DFT results

HISS gives the (11-20) surface of Cd2Hg2SSe3 in P3m1 (8.6 Å film) a valence band maximum below the vacuum level of 6.56 eV.

r2SCAN meta-GGA predicts that a neutral native oxygen interstitial in Sr₃GeO in Imma, no. 74 (30-atom supercell) has a max. displacement of host atoms of 0.646 Å.

optPBE-vdW predicts that Co₂Cu₅ in R3̄m, no. 166 has a DOS within ~0.2 eV of EF of 0.491 states/eV per atom, a spin polarization around the Fermi energy of -37.12 % and a largest single-site spin moment (m_max) of 1.585 μ_B.

DFT-LDA predicts that a (112̄0)-oriented surface of AlP₃ in R3̄m, no. 166 (t_film = 10.6 Å) has a valence band maximum below the vacuum level of 5.10 eV.